First-principles data

| Crystal | Space group | System | Theory | Result |
|---|---|---|---|---|
| AgZn₃ | Pmmn | (2 0 1) surface | r2SCAN | surface energy per unit area 0.8 J/m² |
| Cu₂K₂O₉Se₃ | P2₁/c | - | r2SCAN+U | atomic volume 14 Å³ per atom |
| AgInS2 | P-4m2 | - | r2SCAN+rVV10 | modulus of rigidity (G) 14 GPa; Young's modulus of elasticity 39 GPa |
| BiCa₄F₁₀LiS₂Sr | I4mm | - | r2SCAN+rVV10 | calculated density 4.13 g/cm3; atomisation energy per atom 5.11 eV atom⁻¹ |
| FeNi | I4₁/amd | (1 1 2) surface | r2SCAN | surface energy per unit area 2.2 J/m² |
| Cs2CdTiO4 | I-4 | - | r2SCAN | modulus of rigidity (G) 13 GPa; Young's modulus of elasticity 37 GPa |
| CN₂Ti₄ | Cmmm | (0 1 0) surface | r2SCAN | surface energy per unit area 2.0 J/m² |
| OF2 | Imm2 | - | HSE06 | calculated direct gap E_g^dir 5.11 eV |